## TaAlW6 (P4/mmm, no. 123)
DFT (r2SCAN) results
remark: doubtful
near-Fermi-level density of states (DOS, window half-width ≈ 0.2 eV): 0.693 states/eV per atom